trigonal Cu<sub>2</sub>Al<sub>3</sub> (P-3m1), N interstitial defect, having pushed one Cu off its site by RPBE (remark: not checked against measurements; a lower pair with a displaced host atom isn't counted) → formation energy relative to that of N's most stable site (extreme Cu-rich limit, where a native defect costs no energy) 0.00 eV, formation energy relative to that of N's most stable site (extreme Al-rich limit, where a native defect costs no energy) 0.26 eV, formation energy relative to that of N's most stable site (chemical potentials midway between their two extremes) 0.10 eV
second intermediate in the aqueous cleavage of the Si-O bond of SiF3-OAl(OH)2(H2O) (a cluster model of a silicate of Al) by F⁻, 3 further explicit waters, etchant at 1 mol/L, associative path; at this point: adduct by B3LYP-D4/C-PCM → Si-O distance (bond to the leaving group) 1.693 Å
gas-phase dissociation MnCp(CO)(PF3)⁺ → MnCp(PF3) + CO⁺ by ωB97M-V//ωB97X-D3(BJ) (remark: not checked against measurements; a ground state's spin is unsure) → dissociation energy at 0 K 8.71 eV
theta-aluminum oxide, O-site F neighboring O-site F, charge +1, spin 1/2, on the O site with 3 Al at a mean 1.83 Å and the O site with 3 Al at a mean 1.79 Å, about C1 symmetry, nucleus: O with 3 Al at 1.76 to 1.88 Å, 3.07 Å from the atom with the most spin by r2SCAN on HSE06 geometries (remark: this charge is never the stable one) → quadrupole coupling eQVzz/h of ¹⁷O 2.96 MHz, net spin on the atom (in its Voronoi cell) 0.047 electrons
aluminum-doped cubic ZnS (space group F-43m), 6.25% Zn-site substitution, 1.6×10²¹ cm⁻³, periodic array of neutral dopants, at the undoped r2SCAN lattice by r2SCAN meta-GGA (remark: not checked against measurements) → change from spin-orbit coupling in the Fermi level's depth in the band (undoped host with as many electrons in rigid bands) 0.000 eV
gaseous GeClI, name: chloroiodogermylene by binary-encounter-Bethe (BEB) theory on G0W0 levels//ωB97X-D3(BJ) (remark: not checked against measurements) → total electron-impact ionization cross section at 70 eV 12.7 Å², total electron-impact ionization cross section at 100 eV 11.6 Å², total electron-impact ionization cross section at 200 eV 8.46 Å², total electron-impact ionization cross section at 500 eV 4.63 Å², total electron-impact ionization cross section at 1000 eV 2.73 Å²
amorphous InGaZnO_x (In/Ga/Zn molar ratio 1/4/1), O atom (bonded to 1 In, 1 Ga and 1 Zn; 3.45 Å from the defect) at interstitial H (charge +1; as a hydroxyl; nearest metals Ga at 2.4 Å, Ga at 2.4 Å, Ga at 2.7 Å, In at 3.1 Å and Ga at 3.1 Å) by r2SCAN meta-GGA (remark: such values missed their lab check; a learned potential made the glass) → quadrupole coupling C_Q of ¹⁷O 4.97 MHz, field-gradient asymmetry η 0.87
the intermediate in the aqueous oxidation of the Si-H bond of Si(OSiH3)2(SiH3)-H (a cluster model of silicon's native oxide) by H2O2 with HF, 3 further explicit waters, etchant at 1 mol/L, its parts already together, multistep oxidation; at this point: adduct by ωB97M-V/SMD//B3LYP-D4 → Si-H Wiberg bond order (bond to the leaving group) 0.83, intrinsic atomic orbital charge on the central Si 1.19 e, intrinsic atomic orbital charge on the leaving H -0.21 e
hydroxylated bixbyite In2O3(111), with 3.4 bridging OH per nm², reaction O-H* + InEt2(hmds) → O-InEt2* + SiMe3(NHSiMe3) (first ligand exchange; hmds = bis(trimethylsilyl)amido), 1.78 nm² cell by transition-state theory on HSE06-D3(BJ)//r2SCAN+rVV10 (remark: r2SCAN+rVV10 missed its lab check on barriers; the products lie above the transition state) → log10 of the rate constant of crossing the barrier in s⁻¹ (from the adsorbed state, 100 °C) 10.6, log10 of the rate constant of crossing the barrier in s⁻¹ (from the adsorbed state, 200 °C) 11.1, log10 of the rate constant of crossing the barrier in s⁻¹ (from the adsorbed state, 300 °C) 11.5, log10 of the rate constant of crossing the barrier in s⁻¹ (from the adsorbed state, 400 °C) 11.7
α-quartz silica, Si-site Ge neighboring Si-site Sn, charge -1, spin 1/2, about C1 symmetry, nucleus: Ge with 4 O at 1.71 to 1.75 Å, part of the defect, 3.0 Å from the atom with the most spin by DD-PBE0 on HSE06 geometries (remark: a lower, rearranged state exists; the isotropic part lacks core polarization) → isotropic ⁷³Ge hyperfine coupling a 7.41 MHz, axial ⁷³Ge hyperfine coupling b (A∥ = a + 2b) 0.37 MHz
trigonal tantalum hemicarbide (Ta<sub>2</sub>C) (P-3m1), vacancy-mediated migration of Sb, on Ta's site, paired with a vacancy of Ta by r2SCAN meta-GGA (remark: not checked against measurements) → solute-vacancy binding energy (positive if they attract) 2.20 eV
a 2-atom Sn cluster on bare β-Si3N4(0001), lowest form found, unreacted with the surface by rev-vdW-DF2 (remark: the same calculation in r2SCAN+rVV10 missed its lab check; the surface is metastable, as it has a lower form) → binding energy per atom against isolated adatoms (positive if bound) 0.15 eV, energy to detach one atom as an isolated adatom 0.30 eV